With r²SCAN, we obtain for orthorhombic Na2Cd3SnO6(001) [#70] a γ_surf of 0.82 J m⁻².